{"formula": "La-doped wurtzite Al₀.₇₅Sc₀.₂₅N with La on 16.7% of cation sites", "case": "(0001) film at -3% biaxial strain, one quasi-random Al28Sc12La8N48 cell", "xc": "LDA", "remark": "not checked against measurements", "longitudinal sound speed along c at open circuit [km/s]": 7.86}
{"formula": "wurtzite Al₀.₇₅Sc₀.₂₅N alloyed with Zn at 8.33% of the metal sites and O at 8.33% of the non-metal sites", "case": "stress-free, one quasi-random Al32Sc12Zn4N44O4 cell", "xc": "LDA", "longitudinal sound speed along c at open circuit [km/s]": 8.65}